Computed values

RPBE run on adsorbed Zn cluster of size n = 5 on Ag(111), adsorbed without reacting with the surface (remark: the same calculation in r2SCAN+rVV10 missed its lab check) finished: E_upright/heaped − E_flat = 0.06 eV
BEEF-vdW on rev-vdW-DF2 geometries run on adsorbate-free TiC(100), ordered monolayer of the thiol C8H18S (R-SH → RS* + ½ H2, R = octyl) (remark: this kind of calculation missed its lab check) finished: packing density with the lowest energy per molecule among 3.57, 4.29 and 5.36 = 3.57 molecules/nm²
r2SCAN+rVV10//rev-vdW-DF2 run on atomic chlorine on the Ni-terminated (100) surface of δ-Ni2Si (lattice axes b < a < c), precovered with 13.4 Si atoms per nm², in-plane cell area 1.05 nm² (remark: the same calculation in rev-vdW-DF2 missed its lab check on clean surfaces; the surface itself rearranges) finished: adsorbate binding energy (negative = attractive) = -4.16 eV, ΔE_ads relative to the clean surface (positive = weaker adsorption) = -0.48 eV
r2SCAN on r2SCAN+rVV10 geometries run on pristine monoclinic HfO2(-111), N atom (bonded to 2 C and Zr, and to Hf of the surface; one of 2 alike) of intact adsorbed Zr(NMe2)4, adsorbed at a surface density of 0.76 × 10¹⁴ per cm² finished: Bader atomic charge q(N) in the electronic ground state = -1.31 e, Bader charge on core-ionised N, counting the hole's positive charge = -1.23 e, number of electrons gained by the adsorbate on core-hole formation from Bader analysis, which overestimates the charge transfer = 0.20, full span of initial-state N 1s XPS shifts within the set of like atoms (highest − lowest) = 0.31 eV
r2SCAN + harmonic transition-state theory run on oxygen vacancy (V_O) in the vicinity of the Si4O5N2/Si(001) interface, 1.9 Å into the amorphous Si4O5N2 from interface 1, total charge 0, reaction: Si-Si + HF → Si-F + H-Si (remark: one path at one site in one model; only H's modes are counted; no tunnelling; not checked against measurements) finished: hydrogen/deuterium rate ratio of the forward reaction at 125 °C = 3.0, hydrogen/deuterium rate ratio of the forward reaction at 400 °C = 2.1, factor by which the reverse reaction is faster with hydrogen than with deuterium at 125 °C = 2.8, factor by which the reverse reaction is faster with hydrogen than with deuterium at 400 °C = 1.9
RPBE//rev-vdW-DF2 run on the reaction Ti(CH3)2Cp2* → Ti(CH2)(CH3)Cp2* + H* on Si-terminated C54-TiSi2(111) precovered with 3.9 N(CH3)2 per nm², 1.82 nm² cell (remark: the barrier may be too high, as the path starts above the reactants' lowest state; the layer rearranges into a higher form than its reference, and a lower one may exist; the search may have missed a lower arrangement of the layer; only an estimate, as no saddle converged; the reactant is unbound in this method, so this means little) finished: activation energy from the adsorbed reactant = 3.99 eV
r2SCAN+rVV10 run on OH-covered wurtzite ZnO(0001) with 5.6 bridging OH groups per nm², reaction O-In(acac)2* + H2O → O-In(OH)(acac)* + Hacac (co-reactant's ligand exchange; following O-H* + In(acac)3 → O-In(acac)2* + Hacac; the grafted In is bonded to one O and one OH of the surface), A = 1.08 nm² per surface cell (remark: the polar slab has an unscreened field) finished: In-O bond length of the newly formed bond in the product = 2.13 Å, H-O bond length of the newly formed bond in the product = 0.96 Å
HISS run on an N dangling bond (backed by two Si and one Ga) near the interface of Si3N4 on the polar faces of GaN, 1.3 Å into the amorphous Si3N4 from interface 1, the Ga face, (0001), of GaN against Si3N4 (remark: one site in one model; the carrier is trapped on other atoms nearby; involves a charge at which the stack's own anions bond to each other; the same calculation in HSE06 missed its lab check) finished: defect transition level (+1/0) above E_V of GaN = 1.17 eV
HSE run on an O vacancy near the interface of amorphous HfO2 on amorphous SiO2 (model 2), 1.8 Å into the amorphous HfO2 from interface 1, total charge 0, reaction: among the atoms of the O vacancy + H2, a step that breaks Hf-O, Hf-O, Hf-H, Hf-H, Hf-O and Hf-O and forms Hf-H, Hf-H, Hf-O and Hf-H (remark: one path at one site in one model; a more direct path may be much lower; not checked against measurements) finished: forward reaction barrier = 0.52 eV, activation energy for the reverse reaction, E_a,r = 1.31 eV
PW6B95-D3(BJ)//ωB97X-D3(BJ) run on gas-phase ligand exchange Ni(acac)2 + Al(CH3)3 → Ni(acac)(CH3) + Al(acac)(CH3)2, acac: acetylacetonate (remark: not checked against measurements; a ground state's spin is unsure) finished: enthalpy of the transition state at 298 K relative to the separated reactants for step 2 of 2 on the triplet pathway = -57.7 kJ mol⁻¹
harmonic transition-state theory on r2SCAN+rVV10//rev-vdW-DF2 run on dissociation of adsorbed MoOCl4 into adsorbed MoOCl3 and Cl on Al-precovered Mo(321) (5.4 Al atoms per nm²), in-plane cell area 1.11 nm² (remark: the same calculation in rev-vdW-DF2 missed its lab check on clean surfaces' barriers; an adsorbed state may be short-lived; it may split as it lands; may be too fast, as any rise to the separated fragments isn't counted) finished: log10 k_f(200 °C) in s⁻¹ = 12.4, log10 k_f(300 °C) in s⁻¹ = 12.4, log10 k_f(400 °C) in s⁻¹ = 12.4
r²SCAN run on β-Ga2O3 (space group C2/m), Li-C pair (LiGa–CO), +2 charge state, on O (CN 3, O–Ga bonds 1.84 to 1.94 Å), O (CN 4, O–Ga bonds 1.87 to 2.07 Å) and Ga (CN 6, Ga–O bonds 1.94 to 2.08 Å) sites finished: Bader charge of one O atom 0.7 Å from the defect center = -1.30 e, Bader charge of one O atom 2.0 Å from the defect center = -1.25 e, Bader charge of one O atom 2.4 Å from the defect center = -1.31 e, Bader charge of one Ga atom 2.7 Å from the defect center = 1.90 e, Bader charge of one O atom 2.8 Å from the defect center = -1.31 e, Bader charge of one Ga atom 2.9 Å from the defect center = 1.74 e
r²SCAN run on a-In-Ga-O (cation ratio In:Ga = 1:2), H atom (neighbours In at 1.86 Å (which has 4 O), In at 1.97 Å (5 O); nearest O at 2.58 and 2.58 Å) at interstitial H (charge -1; as H on metal; nearest metals In at 1.9 Å, In at 2.0 Å, Ga at 3.2 Å, Ga at 3.2 Å and In at 3.5 Å) (remark: such values missed their lab check, which had only other elements; a learned potential made the glass; usually not the lowest form at this charge; includes a lasting rearrangement of the glass) finished: ²H quadrupole coupling C_Q (eQV_zz/h) = 0.040 MHz, asymmetry η_Q of the quadrupole coupling tensor = 0.55
HSE06 on r2SCAN geometries run on CdS:Ga (wurtzite, P63mc) with Ga_Cd on 6.25% of the Cd sublattice, 1.2×10²¹ cm⁻³, non-SOC calculation, ordered array of charge-neutral dopants, undoped r2SCAN+rVV10 cell parameters (remark: not checked against measurements; the Fermi level is uncertain) finished: electron Fermi energy referenced to the conduction band edge = 1.372 eV
r2SCAN+rVV10 run on bare GaN(10-10), band of the symmetric N-C stretch of CH3 bonded to N (mixed with the rock of CH3 bonded to N; one mode per cell) at the reacting site after the step SiMe3(NMe2) → SiMe3* + NMe2*, 1.0 nm² cell (remark: the product may have lower forms) finished: average length of the stretching bonds = 1.446 Å, Cartesian interatomic force constant along the bond = 20.8 eV/Å², portion of the band attributable to the stated motion = 73 %
LAK on r2SCAN geometries run on amorphous In-Ga-Zn oxide (In:Ga:Zn = 10:1:1), In atom (bonded to 6 O; 3.90 Å from the defect) at an O vacancy (charge 0; the missing O was bonded to 4 In; nearest metals In at 1.4 Å, In at 2.1 Å, In at 2.2 Å, In at 2.5 Å and In at 3.8 Å) (remark: such values missed their lab check, which had only other elements; a learned potential made the glass; it may ionize in a larger cell) finished: ¹¹⁵In C_Q = -190 MHz
r2SCAN on r2SCAN+rVV10 geometries run on non-crystalline Ta3N5, reaction Ta-N + NH3 → Ta-NH2 + H-N of one molecule with one Ta-N bond, on average for 3 bonds taken as representative (remark: the same calculation in r2SCAN+rVV10 missed its lab check on reaction energies; a learned potential made the glass; the search is unsure in glasses with a metal; at some sites the attacked bond doesn't fully break; at some sites the search may have missed a lower form) finished: ΔE_r with respect to the isolated gas molecule and the empty glass host (exothermic if < 0) = 1.77 eV
RPBE//r2SCAN+rVV10 run on sixfold-coordinated site on ScF3(100), reaction Sc(NH3)2* + 3 F* → Sc vacancy + ScF3(NH3)2(g) at a top Sc atom (originally bonded to 6 F), surface area of 1.62 nm² per cell (remark: not checked against measurements; a state may be metastable; includes a rearrangement of the surface; the vacancy's form may be peculiar to r2SCAN+rVV10) finished: energy cost of releasing the etch product from the surface into the gas phase = 2.46 eV
r2SCAN molecular dynamics run on clean Si(100)-p(2×2) with buckled dimers, one impact of a neutral 50 eV Ne atom, normally incident on a substrate at 0 K, aimed 0.1 Å off the outermost silicon atom, along a line 0.10 Å from top-layer silicon and 1.82 Å from silicon 1.4 Å beneath the top, depths from the outermost substrate atom, negative on the vacuum side (remark: the pseudopotentials make the closest collision's repulsion too low; one trajectory, not a mean) finished: net potential-energy increase ΔE_p after 31.1 fs = 10.38 eV, net potential-energy increase ΔE_p after 45.6 fs = 19.20 eV, net potential-energy increase ΔE_p after 86.4 fs = 25.17 eV, net potential-energy increase ΔE_p after 506.5 fs = 13.09 eV
LDA on PBEsol geometries run on cubic CoSi2 (space group Fm-3m), randomly distributed substitutional Al on Si sites, concentration 9% on the silicon sublattice, 5.8 per 100 sites overall finished: N(E_F) = 0.40 states/(eV atom)
GGA-PBEsol run on W diffusion along the coincidence interface of Mo(110) with Si-terminated 3C-SiC(111), domain-matched at 6:5 surface unit cells, 19.5° twist, SiC carrying strains of 2.3% and 0.2% (remark: the same calculation in r2SCAN missed its lab check; an idealized interface) finished: ΔE_sub of W relative to the most stable W state there = 0.00 eV, energy of the W–vacancy pair on the Mo lattice sites above the W ground-state configuration there = 1.18 eV, energy difference between the W interstitial or interstitialcy and the most stable state of W there = 2.12 eV
ωB97M-V/SMD//B3LYP-D4 run on aqueous reaction of HCl with ZrF3-NH2 (a model cluster for the oxidised surface of zirconium nitride) that breaks the Zr–N bond, reactants plus 3 explicit H2O, preformed etchant complex conc. 1 M, incoming group attaches to the metal first (remark: this method missed its lab check; the metal has fewer neighbors than in many solids, so may react far more easily than its film; the metal may hold too few waters; ωB97M-V's barriers on metals are below measured ones) finished: largest free energy barrier at 25 °C measured from the reactants or any preceding minimum = 45.7 kJ mol⁻¹, log₁₀(k_TST/s⁻¹) per bond (25 °C, [preassociated etchant] = 1 M) = 4.8
rev-vdW-DF2 run on Al(CH3)F adsorbed on the ZrAl3(110) surface, D0₂₃ structure, Al-terminated finished: shortest adsorbate-to-substrate Al–Zr bond distance = 2.81 Å, nearest-neighbor distance from adsorbate Al to surface Al = 2.85 Å, shortest adsorbate-to-substrate F–Al bond distance = 1.88 Å, intramolecular Al–C bond length of the adsorbed species = 1.96 Å, intramolecular C–H bond length of the adsorbed species = 1.10 Å, intramolecular Al–F bond length of the adsorbed species = 1.87 Å
rev-vdW-DF2 run on reaction Ru(C2H5)Cp(CO)2* → Ru(cyclo[CCHCHCHCH])(C2H5)(CO)2* + H* on Ru(10-15) precovered with 8.9 O per nm², in-plane cell area 1.69 nm² (remark: this method missed its lab check on clean surfaces' barriers; the layer has a lower arrangement that the search missed; the layer rearranges into a higher form than its reference, and a lower one may exist; the search may have missed a lower arrangement of the layer; it binds differently on the clean surface) finished: coverage-induced shift of the transition-state energy from its clean-surface value, both relative to the gas phase = 1.90 eV
PW6B95-D3(BJ)//ωB97X-D3(BJ) run on reactant complex of the gas-phase oxidative addition Ir(acac)(cod) + N2H4 → Ir(acac)(NH2)2(cod), singlet; acac: acetylacetonate, cod: 1,5-cyclooctadiene (remark: not checked against measurements) finished: relative enthalpy ΔH at 298 K (isolated reactants taken as zero) = -10.7 kJ mol⁻¹
rev-vdW-DF2 run on uncovered (110) surface of SnO2 with the rutile structure, ordered monolayer of the phosphonic acid C12H27O3P (R-PO(OH)2 → RPO3H* + H*, R = dodecyl, H* on a surface anion), 2-molecule cell, 4.66 molecules/nm² (remark: this kind of calculation missed its lab check; sensitive to the slab's thickness; not every molecule is bonded to the surface) finished: monolayer thickness d between the uppermost atoms of the uncoated substrate and of the molecules, neglecting H = 14.7 Å
r²SCAN run on amorphous In-Ga-Zn oxide (In:Ga:Zn = 4:1:1), In atom (bonded to 6 O; to 4 O without the defect; 3.11 Å from the defect) at interstitial H (charge -1; as a hydroxyl; nearest metals In at 2.6 Å, In at 2.6 Å, In at 2.7 Å, Ga at 3.1 Å and In at 3.1 Å) (remark: not checked against measurements; a learned potential made the glass; metals trap two of the electrons, and in HSE06 such forms are almost never as stable as charge +1; includes a lasting rearrangement of the glass; without the cell's charged background, about 0.2 eV higher per unit of positive charge; with the core hole its sign may differ) finished: initial-state In 1s binding energy relative to the average for indium in the defect-free film = 0.14 eV, In 1s binding energy shift without final-state effects, relative to the same atom in the absence of the defect = -0.11 eV
r²SCAN run on HfZrO4 (space group Pc), Mg-La pair (MgHf–LaHf), polar orthorhombic, layer-by-layer Hf/Zr ordering on (001), defect charge -1 (remark: such values missed their lab check, which had only other elements) finished: initial-state shift in Zr 3d core-electron binding energy (ΔCEBE) from its perfect-crystal value, for a single atom 3.1 Å from the defect center = -0.44 eV, initial-state shift in Zr 3d core-electron binding energy (ΔCEBE) from its perfect-crystal value, for a single atom 3.4 Å from the defect center = -0.43 eV
r²SCAN run on hexagonal La2O3 (space group P-3m1), Sr-Al pair (SrLa–AlLa), -1 charge state, slightly distorted from Cs to C1 symmetry finished: average distance between the defect Al atom and 4 neighboring O atoms = 1.799 Å, net μ_spin = 0 Bohr magnetons
r2SCAN on HSE06 geometries run on monoclinic ZrO2, Ti-C pair (TiZr–CO), charge -1, spin 1/2, on the O site with 4 Zr at a mean 2.21 Å, about C1 symmetry, nucleus: Zr with 6 O at 2.04 to 2.30 Å and 1 C at 2.35 Å, 2.35 Å from the atom with the most spin (remark: not checked against measurements; this charge is never the stable one) finished: ⁹¹Zr quadrupole coupling constant C_Q = -22.2 MHz
ωB97M-V/SMD//B3LYP-D4 run on second reaction intermediate (IM2) in the aqueous-phase Si–O scission of the SiO2 model cluster Si(OH)2F-OSi(OH)3 by HF, 6 further explicit waters, etchant at 1 mol/L, associative path; at this point: adduct finished: Si(central)–O(leaving) Wiberg index = 0.35, IAO charge on the central Si atom = 1.99 e, partial charge on the leaving oxygen from intrinsic atomic orbital analysis = -0.87 e
ωB97M-V/SMD//B3LYP-D4 run on third intermediate in the aqueous cleavage of the Si-N bond of SiF3-N(SiH3)2 (a cluster model of silicon nitride) by acetic acid, 3 further explicit waters, etchant at 1 mol/L, associative path; at this point: adduct finished: Si(central)–N(leaving) Wiberg index = 0.44, IAO charge on the central Si atom = 1.99 e, partial charge on the leaving nitrogen from intrinsic atomic orbital analysis = -1.11 e, Wiberg bond order (WBO) of the new silicon–oxygen bond = 0.75